Computed values

At the HSE06 on r2SCAN geometries level, a Zn atom (bonded to 4 O; 3.96 Å from the defect) at an O vacancy (charge +2; the missing O was bonded to 3 Ga and 1 Zn; nearest metals Ga at 2.1 Å, Zn at 2.3 Å, Ga at 2.4 Å, Ga at 2.4 Å and Ga at 3.1 Å) in reduced-density amorphous InGaZnO$_4$ (ρ = 5.53 g cm⁻³) (remark: such values missed their lab check; a learned potential made the glass) shows a ⁶⁷Zn quadrupole coupling constant (C_Q) of -27.9 MHz.